First-principles data

Formula	System	Method	Remark	Result
thermal atomic layer deposition of Mo on Mo(110) from MoO2I2 and HCOOH, with MoO2I2 dosed first	doses: 10 Pa for 2 s then 100 Pa for 10 s, with 5 s purges	a mean-field microkinetic model on optB88-vdW//rev-vdW-DF2 (worse than guessing on published processes)	this model missed its lab check; saturation is unsure, as dense layers rebuild the surface; no growth of Mo, with solid MoO2 favoured; that may be false, as this functional puts deposition too far uphill	net Mo atom uptake per ALD cycle at 200 °C 0.00 atoms/nm²; net Mo atom uptake per ALD cycle at 300 °C 0.00 atoms/nm²; net Mo atom uptake per ALD cycle at 400 °C 0.00 atoms/nm²
thermal atomic layer deposition of MoSi2 from MoOCl4 followed by SiH4 on the Si-terminated (112) surface of tetragonal MoSi2	doses: 10 Pa for 2 s then 100 Pa for 10 s, with 5 s purges	a mean-field microkinetic model on RPBE//rev-vdW-DF2 (worse than guessing on published processes)	this model missed its lab check; some by-products' volatility is assumed; saturation is unsure, as dense layers rebuild the surface; etching; that may be false, as this functional puts deposition too far uphill; the amount may depend on the film's assumed reach; etching may be this functional's error	net Mo atom uptake per ALD cycle at 300 °C -5.0 atoms/nm²; net Si atom uptake per ALD cycle at 300 °C -10 atoms/nm²; net Mo atom uptake per ALD cycle at 400 °C -5.0 atoms/nm²; net Si atom uptake per ALD cycle at 400 °C -10 atoms/nm²
thermal ALD of Mo3Si on Si-terminated Mo3Si(110) using Mo(N(CH3)2)4 followed by SiCl4 and then H2	doses: 10 Pa for 2 s then 100 Pa for 10 s then 100 Pa for 10 s, with 5 s purges	a mean-field microkinetic model on r²SCAN+rVV10//rev-vdW-DF2 (worse than guessing on published processes)	this model missed its lab check; growth from the precursor alone may be false; the model has no sink for the precursor's carbon, so any that stays limits growth; saturation is unsure, as dense layers rebuild the surface; self-limited growth, off the film's composition, with solid MoC favoured; the precursor alone deposits more if its residues can form a compound	net Mo atom uptake per ALD cycle at 200 °C 24 atoms/nm²; net Si atom uptake per ALD cycle at 200 °C 1.7 atoms/nm²